Computed values

We ran r²SCAN on a Pt dopant on an Au site (PtAu) (8-fold site) in Au4LaBa3 (space group #123) (1/16 substitution) and found that its average DOS within approximately ±0.4 eV of the Fermi level is 0.711 states/eV per atom.
When TiCu2MgS4 (space group #82) is calculated with mBJ, the orientationally averaged effective hole mass (harmonic average) is 1.686 m_e.